Calculated properties

PBEsol run on tetragonal B₂AsN [P4̄m2, tetragonal], +0.5% (001) biaxial strain finished: computed band gap = 0.00 eV
HSE06 run on tetragonal OsTl₂ [I4/mmm, tetragonal] finished: computed band gap = 0.00 eV
HSE06+D3(BJ) run on monoclinic ordered Hf₀.₅Zr₀.₅S₂ [C2/m, monoclinic] finished: computed band gap = 1.64 eV
HSE06 run on HgBe4Se2Te3 [R3m] finished: computed band gap = 0.91 eV